Simulation summary

monoclinic HZO (Pc), defect pair of a Mg-on-Hf substitution and a Ti-on-Hf substitution (Mg_Hf–Ti_Hf), ordered arrangement of the alloy atoms / r²SCAN (remark: the host may rearrange around Mg_Hf–Ti_Hf(+2); the host may rearrange around Mg_Hf–Ti_Hf(+1)) / ε(2+/+) − Ev: -0.15 eV
AgInTe2 (I-42d), Ag vacancy / r2SCAN+rVV10 with HSE06 band edges / ε(0/-) − Ev: 0.03 eV / Ec − ε(0/-): 0.96 eV
half-Heusler YNiSb, missing Sb atom (v_Sb) / DD-RSH-CAM / ε(+/0) − Ev: 0.16 eV / Ec − ε(+/0): 0.03 eV
monoclinic zirconia (P21/c), defect pair of a F-on-O substitution and a F-on-O substitution (F_O–F_O) / PBE0 / ε(2+/+) − Ev: 5.22 eV / ε(+/0) − Ev: 5.43 eV